atomic fluorine occupying a subsurface interstice of aluminum/cobalt-terminated CoAl(110), the most weakly bound atom of an adsorbed layer of 4.4 F atoms/nm² (3 per cell), with the others left on the surface, most stable site 2.15 to 4.3 Å deep by BEEF-vdW on rescaled rev-vdW-DF2 geometries (remark: the same calculation in rev-vdW-DF2 missed its lab check on pure metals; metastable, as a structure with a displaced host atom lies over 1 eV lower) -> energy difference ΔE with respect to F at the surface adsorption site 4.63 eV
interstitial F in the Pt(111) subsurface, the most weakly bound atom of an adsorbed layer of 4.2 F atoms/nm² (2 per cell), with the others left on the surface, most stable site up to 2.15 Å deep by BEEF-vdW on rescaled rev-vdW-DF2 geometries (remark: the same calculation in rev-vdW-DF2 missed its lab check on pure metals; metastable, as a structure with a displaced host atom lies lower) -> energy difference ΔE with respect to F at the surface adsorption site 2.43 eV
interstitial F in the Mo(111) subsurface, the most weakly bound atom of an adsorbed layer of 5.8 F atoms/nm² (3 per cell), with the others left on the surface, most stable site 2.15 to 4.3 Å deep by r2SCAN+rVV10 on rescaled rev-vdW-DF2 geometries (remark: the same calculation in rev-vdW-DF2 missed its lab check on pure metals; reference state: metastable, as a structure with another adatom moved lies lower) -> energy difference ΔE with respect to F at the surface adsorption site 5.52 eV